Simulation summary

Task: estimate the PBEsol on rescaled r2SCAN geometries result for an extra C atom in amorphous Ru80P20 (in one cell, at the highest saddle of the easiest endless path, with nearby atoms Ru 1.90, Ru 1.91, Ru 1.95, Ru 2.37 Å away, without zero-point energy) (remark: not checked against measurements; for H in metallic glasses such barriers are mostly above the measured ones; a learned potential made the glass).
Answer: EP per atom, from diamond 1.92 eV and Ea for diffusion 1.50 eV

Task: estimate the RPBE//rev-vdW-DF2 result for the reaction TiCpCl2* → TiCpCl* + Cl* on Si/Ti-terminated C54-TiSi2(131) (axes a < b < c) (remark: this method puts whole depositions too far uphill).
Answer: ΔE of reaction with adsorbates at infinite separation -0.25 eV

Q: What does GGA-PBEsol give for the solute Ag on the (111) surface of Rh [Fm-3m] (unreconstructed, with the B step (close-packed, with a triangular microfacet), on the vicinal (332) surface with terraces 12.3 Å wide, one Ag per 8.0 Å of step, with Ag in place of a top-layer Rh atom in the terrace's middle)?
A: The height h above the ideal (unrelaxed) terrace is 0.29 Å and the closest Ag-Rh contact is 2.73 Å.

Task: estimate the r2SCAN+rVV10 result for the reaction H2S(g) → SH* + H* (dissociative adsorption) at neighbouring atoms of two dimers in one row (bare Ge and bare Ge) on clean (001) surface of germanium with 2×1 periodicity (2.56 nm² supercell).
Answer: zero-point correction to Ea from the adsorbed state -0.10 eV, ΔE_ZPE of the TS with respect to the separated reactants -0.02 eV, ZPE shift of the initial-state adsorption energy (before reaction) 0.08 eV and ZPE(product) − ZPE(separated reactants) 0.04 eV

Task: estimate the r²SCAN result for a Zn atom (neighbours O at 1.97, 2.00 and 2.03 Å; H at 1.62 Å; nearest metal Zn at 2.70 Å; 1.62 Å from the defect) at an O vacancy holding one H (charge -1; as H on metal; the missing O was bonded to 2 In and 2 Zn; nearest metals Zn at 2.1 Å, Zn at 2.2 Å, In at 2.5 Å, In at 2.5 Å and In at 3.2 Å) in amorphous In-Zn oxide (In:Zn = 2:1) (remark: such values missed their lab check; a learned potential made the glass; the structure isn't a minimum in HSE06; it may ionize in a larger cell; metals trap two of the electrons, and in HSE06 such forms are almost never as stable as charge +1; includes a lasting rearrangement of the glass).
Answer: zinc-67 quadrupolar coupling C_Q -18.4 MHz and electric field gradient asymmetry parameter 0.60

Q: What does DD-r2SCAN give for Te on Si's site next to a vacancy of Si in diamond cubic Si [Fd-3m] (in its lowest form at each charge)?
A: The minimum principal component of the elastic dipole tensor, charge state -1, Fermi level at the valence band maximum (positive for expansion) is -9.7 eV, the median eigenvalue of Pij for q = -1 and EF = Ev (positive = lattice expansion) is -3.8 eV and the most positive principal value of the elastic dipole tensor for charge state -1, Fermi level pinned at the VBM (positive for an expansive defect) is 0.0 eV.

Q: What does PBEsol on r2SCAN geometries give for Na_Ni substitutional defect in amorphous Ni50Zr50 (mean value over the sites sampled) (remark: not checked against measurements; a learned potential made the glass; only 2 sites gave a value)?
A: The E_sub with μ_Na and μ_Ni set to the bulk elements is 3.36 eV.

Q: What does PBEsol on r2SCAN geometries give for an isolated Ir atom dissolved in low-density a-SiO2 (q = +1, midgap Fermi level, mean over the most stable site in each supercell) (remark: not checked against measurements; the glass is a bond-switching model)?
A: The insertion energy relative to bulk Ir is 6.10 eV and the solution energy relative to an isolated Ir atom is -2.28 eV.

Q: What does HSE06 on r2SCAN geometries give for an O atom (bonded to 2 In and 1 Ga; 2.94 Å from the defect) at an O vacancy holding one H (charge -1; as H on metal; the missing O was bonded to 4 In; nearest metals In at 2.0 Å, In at 2.2 Å, In at 2.4 Å, In at 2.6 Å and Ga at 3.4 Å) in amorphous oxide of In and Ga in the atomic ratio 2:1 (remark: such values missed their lab check; a learned potential made the glass; it may ionize in a larger cell; metals trap two of the electrons, and in HSE06 such forms are almost never as stable as charge +1; includes a lasting rearrangement of the glass)?
A: The ¹⁷O quadrupolar coupling constant C_Q is 4.39 MHz.

Q: What does ωB97M-V/SMD//B3LYP-D4 give for aqueous-phase Si–O bond breaking by OH⁻ in the Si(OH)3-OC(O)CH3 cluster modelling deposited SiO2 (explicit solvation by 3 further H2O, 1 mol dm⁻³ etchant, by an associative mechanism) (remark: this method missed its lab check; the change with temperature is unreliable)?
A: The Δ‡G at 80 °C (greatest increase from the reactants or any preceding local minimum) is 52.3 kJ mol⁻¹ and the log10(k_Eyring/s⁻¹) per bond at 80 °C with 1 mol/L etchant is 5.1.

Q: What does r2SCAN+rVV10 give for a free-standing (111) film of 5 cation layers cut from cubic P-43m ZrO2 (at -4.5% biaxial strain, bare, held to its symmetry) (remark: the same calculation in HSE06 missed its lab check; keeps its phase only while its symmetry is held; the k-mesh can miss a band edge)?
A: The ionization energy (IE) from the bulk VBM at the face with positive polarization charge is 7.82 eV and the ionization energy from the bulk VBM at the negative polar surface is 7.45 eV.

Q: What does r2SCAN+rVV10 give for a surface W atom (bonded to 10 W, and to Al of the adsorbate; level with the adsorbate-free surface's top heavy atom; one of 2 alike) beside the adsorbed product of the step AlMe2(OiPr) → AlMe(OiPr)* + Me* on pristine W(110) (adsorbed at a surface density of 0.88 × 10¹⁴ per cm²) (remark: the product may have lower forms)?
A: The shortest W–W bond length is 2.67 Å, the longest W–W bond is 3.25 Å and the bond length between surface W and adsorbate Al is 2.65 Å.